Calculated properties

Task: estimate the r²SCAN result for a Ga atom (bonded to 4 O; 3.81 Å from the defect) at interstitial H (charge -1; as a hydroxyl; nearest metals Zn at 2.5 Å, In at 2.9 Å, Ga at 3.3 Å, Ga at 3.4 Å and Zn at 3.6 Å) in low-density amorphous InGaZnO4 (4.75 g/cm³) (remark: not checked against measurements; a learned potential made the glass; it may ionize in a larger cell; metals trap two of the electrons, and in HSE06 such forms are almost never as stable as charge +1; without the cell's charged background, about 0.2 eV higher per unit of positive charge; with the core hole its sign may differ).
Answer: initial-state Ga 1s binding energy relative to the average for gallium in the defect-free film -0.24 eV and initial-state contribution to the Ga 1s binding energy shift, referenced to the same atom with no defect present 0.02 eV